First-principles data

Q: What does DFT (PBE) give for Ga2AsSb (010) in Pmc21 (d_slab = 21.9 Å)?
A: The mean distance to the nearest neighbour is 2.545 Å, the distance between the film's outermost nuclei is 20.02 Å and the shortest distance between two atoms is 2.496 Å.

Task: estimate the DFT (PBEsol) result for the (110) surface of WMo3 in P4/mmm (4.4 Å film).
Answer: mean distance to the nearest neighbour 2.546 Å, distance between the film's outermost nuclei 2.074 Å and shortest distance between two atoms 2.546 Å

Q: What does DFT (PBE) give for the (11-20) surface of Zn2SeTe in R3m (8.4 Å film)?
A: The mean distance to the nearest neighbour is 2.488 Å, the distance between the film's outermost nuclei is 7.068 Å and the shortest distance between two atoms is 2.422 Å.

Task: estimate the rev-vdW-DF2 result for a two-dimensional structure of Ge2SbBiS5 in P3m1 (1 ML).
Answer: mean distance to the nearest neighbour 2.709 Å, height between the outermost atoms 12.88 Å and lattice constant a 3.906 Å

Q: What does DFT-LDA give for the (11-20) surface of PtNi2Cu2Al5 in P3m1 (6.0 Å film)?
A: The mean distance to the nearest neighbour is 2.404 Å, the distance between the film's outermost nuclei is 4.285 Å and the shortest distance between two atoms is 2.299 Å.

Task: estimate the DFT (PBE) result for ScTe2Sb3Se (11-20) in R3m (d_slab = 10.4 Å).
Answer: mean distance to the nearest neighbour 2.784 Å, distance between the film's outermost nuclei 10.82 Å and shortest distance between two atoms 2.574 Å

Task: estimate the PBE+D3(BJ) result for a two-dimensional structure of In2SeS in P63mc (1 ML).
Answer: mean distance to the nearest neighbour 2.599 Å, height between the outermost atoms 5.289 Å and lattice constant a 3.948 Å

Task: estimate the DFT (PBEsol) result for PdSeS (001) in P21/c (d_slab = 8.5 Å).
Answer: mean distance to the nearest neighbour 2.274 Å, distance between the film's outermost nuclei 6.314 Å and shortest distance between two atoms 2.047 Å